Calculated properties

| formula | symmetry | case | functional | remark | result |
|---|---|---|---|---|---|
| monoclinic zirconium oxide | - | germanium on the zirconium site next to scandium on the zirconium site, charge -1, atom: Sc with 7 O at 2.03 to 2.67 Å, part of the defect | PBEsol ΔSCF on r²SCAN geometries | such values missed their lab check, which had only other elements | ΔE_B(Sc 2p) relative to Sc_Zr (q = -1) 0.00 eV |
| cubic Sc2O3 | Ia-3 | Zr on Sc's site, charge +1, on the Sc site with 6 O at 2.08 to 2.16 Å, atom: Sc with 6 O at 2.08 to 2.16 Å, 3.3 Å from the defect | PBEsol ΔSCF on r²SCAN geometries | such values missed their lab check, which had only other elements | ΔE_B(Sc 2p) relative to the same site in the perfect lattice 0.29 eV; Sc 2p binding energy minus its site-averaged value in the defect-free lattice 0.36 eV |
| ordered Hf0.5Zr0.5O2 | Pc, #7 | scandium on the hafnium site next to an oxygen monovacancy, polar orthorhombic phase, Hf and Zr in alternate (001) planes, charge -1, on the O site with 2 Hf at 2.13 to 2.25 Å and 2 Zr at 2.13 to 2.26 Å, atom: Sc with 6 O at 2.06 to 2.25 Å, part of the defect | HSE06 ΔSCF on r²SCAN geometries | such values missed their lab check, which had only other elements | ΔE_B(Sc 2p) relative to Sc_Hf (q = -1) -1.11 eV |